Calculations on an Ag_Au center (next to 8 Au and 4 Nb) in NbAu3 [No. 123] (1 in 24) with HSE06 hybrid DFT yield a substitution energy of 0.42 eV.